DFT results

Ga dangling bond back-bonded to three N atoms near the interface of SiO2 on the polar faces of GaN, 0.7 Å into the GaN from interface 1, the Ga face, (0001), of GaN against SiO2, total charge 0, reaction: among the atoms of Ga-F + H2O, a step that breaks Ga-O, Ga-F and O-H and forms Ga-O, Ga-O and F-H / r2SCAN+rVV10 (remark: one path at one site in one model; a more direct path may be much lower; an end point may not be fully relaxed; may include a change elsewhere in the stack; not checked against measurements) / activation energy of the forward reaction 1.40 eV
wurtzite AlN in P63mc, no. 186, defect pair of a vacant aluminum site and gallium substituting for aluminum, net spin moment: 3 μB for charge 0, 2 μB for charge -1 / hybrid DFT (HSE06) (remark: the carrier changes its orbital on the way; such barriers missed their lab check, and real ones can be far lower) / Eb,p (classical, CC diagram, q = -1 before capture) 0.93 eV / Marcus activation energy for hole capture by the defect in charge state -1 0.71 eV
reaction Rh(C2H4)2(acac)* → Rh(C2H4)2* + acac* on Rh(111) precovered with 1.3 acac per nm², 1.57 nm² cell, acac: acetylacetonate / harmonic transition-state theory on RPBE//rev-vdW-DF2 (remark: any barrier to entering the layer is left out; may be too fast, as any rise to the separated fragments isn't counted) / log₁₀ of the reaction probability per gas-surface collision at 300 °C, without blocking by the layer -21.0
a-GaZnO (Ga:Zn = 5:1), O atom (bonded to 3 Ga at 1.85 to 1.89 Å) (the 4th highest in coupling of 4 such), quenched structure 8, no defects / r2SCAN with semicore states (remark: such values missed their lab check; a learned potential made the glass) / ¹⁷O quadrupolar coupling constant C_Q 4.19 MHz
elementary step Al(CH2CHCH2)(C2H5)2* + * → Al(CH2CHCH2)(C2H5)* + C2H5* on Al-terminated NiAl(100) / harmonic transition-state theory on optB88-vdW//rev-vdW-DF2 (remark: the same calculation in rev-vdW-DF2 missed its lab check on barriers) / base-10 logarithm of the forward reaction rate constant in s⁻¹ at 200 °C 7.7 / base-10 logarithm of the forward reaction rate constant in s⁻¹ at 300 °C 8.7 / base-10 logarithm of the forward reaction rate constant in s⁻¹ at 400 °C 9.4 / log10 of the reverse rate constant in s⁻¹ at 300 °C, per site at unit coverages 1.8 / reactive sticking coefficient at 300 °C (log10) 0.0
amorphous InGaZnO4 slab bearing 6.9 OH per square nanometer of surface, band of the bend of OH bonded to Ga (the higher in wavenumber of 2 such; one mode per cell) at the reacting site after the step O-GaMe2* + H2O → O-GaMe(OH)* + CH4 (earlier: GaMe3 binds at O-H and loses Me as CH4), computational cell 1.2 nm² in area / r2SCAN+rVV10 (remark: not checked against measurements; one small patch, and a learned potential made the glass; the product may have lower forms) / absolute IR intensity A per cell (E-field perpendicular to the surface) 0.2 km/mol
Si0.25Ge0.75(001)(2×1) with chemisorbed H on all spectator sites, band of the symmetric Si-B stretch of BH2 bonded to two Si (one mode per cell) at the reacting site after the step B2H6(g) → BH3* + BH3(g) (at the two atoms of one dimer (bare Si and bare Si)), computational cell 2.5 nm² in area / r2SCAN+rVV10 (remark: the product may have lower forms) / wave number (harmonic) 599 cm-1
GaN (space group P63mc) doped with 1.2×10²¹ cm⁻³ Hg (2.78% of the Ga sublattice), periodic dopants in charge state q = 0, undoped lattice parameters from r2SCAN, w/o SOC / DFT (r2SCAN) (remark: not checked against measurements; its carriers are neither clearly free nor bound; the valence band edge is ill-defined) / calculated centre of gravity of the minority-spin impurity band in the band gap above the top of the valence band 0.21 eV / calculated low-energy edge of the spin-minority impurity band (IB) in the forbidden gap, measured from the VB top -0.03 eV / calculated top of the minority-spin in-gap impurity band relative to the VBM 0.45 eV / in-gap impurity band (IB) occupancy for minority spin 50 % / Hg site-projected character of the minority-spin impurity band (IB) within the bandgap 15 % / contribution of the atoms neighboring Hg to the minority-spin in-gap impurity band 42 %
baddeleyite (ZrO2), defect pair of silicon substituting for zirconium and silicon substituting for zirconium, most stable geometry for each charge state / hybrid DFT (HSE06) (remark: the supercell may bias an open shell's anisotropy; not checked against measurements) / strain derivative of the defect formation energy, dE_f/dε, for biaxial tension in the (001) plane, q = +1, EF at the VBM 323 meV/% / first derivative of the defect formation energy with respect to tensile strain, [100] uniaxial stress, q = +1, Fermi level pinned at the top of the valence band 134 meV/%
CF2 on the fluorinated rutile GeO2(110) surface carrying 5.6 terminal and 5.6 bridging F atoms per nm², coverage 0.93 per nm², reacted: CF3 (with F from the surface, on Ge) / r2SCAN+rVV10 (remark: not checked against measurements; depends on the slab's thickness; other products may be lower) / adsorption energy of the reacted state relative to the gas-phase molecule (negative if exothermic) -1.38 eV
gas-phase proton-transfer ligand exchange between WO2Cl2 and CH3C(O)OH forming WO2(CH3C(O)O)Cl + HCl / ωB97M-V//ωB97X-D3(BJ) / Eckart tunneling coefficient of the highest-lying transition state at 100 °C 1 / Eckart tunneling coefficient of the highest-lying transition state at 200 °C 1 / Eckart tunneling coefficient of the highest-lying transition state at 300 °C 1 / Eckart tunneling coefficient of the highest-lying transition state at 400 °C 1
a-InZnO (In:Zn = 1:5), 78 O atoms, quenched structure 4, no defects / LAK on r2SCAN geometries (remark: such values missed their lab check; a learned potential made the glass) / average absolute nuclear quadrupole coupling constant C_Q of ¹⁷O across all sites 2.34 MHz / site-averaged magnitude of the ¹⁷O NMR quadrupolar coupling C_Q (4 sites with 3 metal atoms in the first coordination shell) 3.68 MHz / site-averaged magnitude of the ¹⁷O NMR quadrupolar coupling C_Q (72 sites with 4 metal atoms in the first coordination shell) 2.29 MHz
AbC AbC-stacked SnSSe/ZrS2 heterobilayer with SnSSe on top, ordered Se-Sn-S from the bottom, stacking listed bottom to top, anions in uppercase, layers strained to a common in-plane lattice constant / DFT (LDA) (remark: not checked against measurements) / distance from the top atomic plane of the lower layer to the bottom atomic plane of the upper layer 2.844 Å / out-of-plane potential difference (top minus bottom, in vacuum) -255.0 mV / interlayer shear mode of rigid layers 18.1 cm-1 / interlayer breathing mode of rigid layers 38.7 cm-1
Ta4N5 in I4/m, no. 87, Pt solute, chemical-potential range limited by precipitation of the pure elements or by vacancies forming spontaneously, without other compounds as competing phases / DFT (r2SCAN) (remark: not checked against measurements) / Ta-rich equilibrium activation enthalpy of interstitial diffusion, with its most stable site as the zero of energy 7.15 eV / N-rich equilibrium activation enthalpy of interstitial diffusion, with its most stable site as the zero of energy 5.58 eV
short-circuited capacitor of tetragonal P42/nmc Hf0.5Zr0.5O2(100) with Ta-terminated TaN(111) electrodes, 8 cation planes thick, ordered alloy, clamped to the polar phase's lattice, pseudocubic indices, fourfold axis in the plane along the polar phase's long axis, rock-salt TaN strained to fit the film, abrupt single-domain model / PBEsol on r2SCAN+rVV10 geometries (remark: the same calculation in HSE06 missed its lab check; some inner layers became distorted; an electrode reconstructed; rough, as the potential in the film isn't linear) / mean electron SBH of the two contacts 0.39 eV / p-type SBH (average of both contacts) 3.73 eV
step in which adsorbed CHCHCCHCH2CHC and adsorbed O react to give adsorbed CCHCH2CHCCHC and adsorbed OH on Pt(111) / optB88-vdW//rev-vdW-DF2 (remark: not checked against measurements) / ΔE of reaction with adsorbates at infinite separation 0.29 eV
zinc-blende CdTe in F-43m, no. 216, interstitial zinc / DD-RSH-CAM (remark: a further charge may be stable; a lower state may be missing; this method missed its lab check) / highest thermodynamically stable charge state 2 e / lowest stable defect charge state 0.00 e
α-cristobalite SiO2(101) slab bearing 4.9 single silanols (≡Si-OH) per square nanometer of surface, band of the Si-O stretch of OH bonded to Si (mixed with the bend of OH bonded to Si; motion of the slab's own bonds; the lower in wavenumber of 2 such; 2 modes per cell) at the reacting site before the step O-H* + Ir(MeCp)(chd) → O-Ir(chd)* + MeCpH (chd = 1,3-cyclohexadiene), computational cell 1.6 nm² in area / r2SCAN+rVV10 / average length of the bonds undergoing the stretching vibration 1.630 Å / Cartesian harmonic force constant k coupling the two atoms along their bond 26.2 eV/Å² / contribution of the assigned motion to the band 59 %
the reaction CH* → C* + H* on Si/Ti-terminated Ti5Si3(0001) / rev-vdW-DF2 (remark: not checked against measurements; the program warned about an electronic state; an adsorbed atom has sunk below the surface) / ΔE of reaction with adsorbates at infinite separation -3.07 eV
the aqueous equilibrium [CeF2(H2O)6]⁺ + F⁻ ⇌ [CeF3(H2O)4] + 2 H2O / r2SCAN-D4/SMD//B3LYP-D4 with no outer waters (remark: the same calculation in ωB97M-V/SMD missed its lab check; the method's mean absolute error on like measurements is 10.1 log units; Ce's f orbital was held fixed, which can move it by several kJ/mol) / log K for binding at 25 °C 14.2
reaction Mo(NH2)Cp2* + H* → Mo(NH2)(Cp)* + CpH* on Mo/N-terminated β-Mo2N(001) / harmonic transition-state theory on optB88-vdW//rev-vdW-DF2 (remark: the same calculation in rev-vdW-DF2 missed its lab check on barriers; only an estimate, as no saddle converged) / log10 of the reverse rate constant in s⁻¹ at 300 °C, per site at unit coverages -9.4
isolated Hf_ad on θ-TaN(0001) (clean, Ta termination) / RPBE (remark: the same calculation in r2SCAN+rVV10 missed its lab check on metal adatoms) / Eb of the adatom relative to the free atom (negative = bound) -5.500 eV
WSi2 in I4/mmm, no. 139, calcium substituting for tungsten, chemical-potential range limited by precipitation of the pure elements or by vacancies forming spontaneously, without other compounds as competing phases / optB86b-vdW on r2SCAN geometries (remark: not checked against measurements; may not be converged with the cell's size) / solution energy of Ca under W-rich conditions, relative to bulk Ca 3.32 eV / solution energy of Ca under Si-rich conditions, relative to bulk Ca 2.40 eV
diffusion of the interstitial Cu along the Σ9 (221)[1-10] symmetric tilt grain boundary in rock-salt TiN / DFT-PBEsol (remark: not checked against measurements; a path might leave an antisite behind) / ΔEm ([11-4]) 4.73 eV / minimum migration barrier over directions, relative to the bulk value 0.49 eV / migration barrier in the easiest direction minus the bulk's, plus the segregation energy -5.99 eV